{"formula": "1.8 nm HfO2 film on 0.74 nm SiO2 with a top electrode of TiC, 1 N in the oxygen atomic layer and 4 Pt in the contact layer", "xc": "LDA", "gate voltage at threshold [V]": 0.161, "sheet carrier concentration in the channel [10¹²/cm²]": 8.05, "gate effective work function [eV]": 4.37, "work of separation [J/m2]": 2.85}
{"formula": "TiN on 1.4 nm HfO2 and 1 nm SiO2, oxygen plane with 2 N, second plane with 2 B", "xc": "LDA", "gate voltage at threshold [V]": -0.0320, "decimal logarithm of the gate-oxide leakage current density [A/cm²]": -2.57, "sheet carrier concentration in the channel [10¹²/cm²]": 9.74, "gate effective work function [eV]": 4.18, "work of separation [J/m2]": 6.39}
{"formula": "TaC-gated stack of 2.75-nm-thick HfO2 on 0.5-nm-thick SiO2 whose oxygen layer contains 3 N and whose contact plane contains 1 Nb and 3 Ru", "xc": "drift-diffusion with the PBEsol/HSE06 barrier", "gate voltage at threshold [V]": 0.393, "sheet carrier concentration in the channel [10¹²/cm²]": 4.49}
{"formula": "HfN/HfO2 (1.8 nm)/SiO2 (0.7 nm) gate stack with 1 Al and 1 Sc in the cap plane, 3 vacancies in the oxygen plane and 4 vacancies in the contact plane", "xc": "LDA", "gate voltage at threshold [V]": 0.421, "decimal logarithm of the gate-oxide leakage current density [A/cm²]": -4.49, "gate effective work function [eV]": 4.63, "work of separation [J/m2]": 7.99}
{"formula": "HKMG stack (ZrN gate, 2.3 nm HfO2, 0.7 nm SiO2 interlayer) with 2 Al at the cap plane, 3 atom(s) missing from the O plane, 4 missing from the contact plane and 3 O present in the second plane", "xc": "LDA", "gate voltage at threshold [V]": -0.0192, "decimal logarithm of the gate-oxide leakage current density [A/cm²]": -4.62, "gate effective work function [eV]": 4.19, "work of separation [J/m2]": 6.59}
{"formula": "high-k/metal gate stack of MoC, 2.3 nm HfO2 and 0.4 nm interfacial SiO2 whose cap plane contains 1 Sc, oxygen plane 3 N and contact plane 2 Re", "xc": "drift-diffusion with the PBEsol/HSE06 barrier", "gate voltage at threshold [V]": 0.456}
{"formula": "WC/2.6 nm HfO2/0.7 nm SiO2 gate stack whose contact plane contains 4 Re", "xc": "PBE", "gate voltage at threshold [V]": 0.682, "decimal logarithm of the gate-oxide leakage current density [A/cm²]": -10.3, "sheet carrier concentration in the channel [10¹²/cm²]": 0.381, "gate effective work function [eV]": 4.90, "work of separation [J/m2]": 0.872}